Computed values

Experiment gives HfN (Fm-3m) a work function of 3.7 eV. When the (10-10) face of hafnium nitride (HfN) in P63/mmc (film thickness 8.1 Å) is calculated with DFT-PBEsol, the WF is 3.80 eV.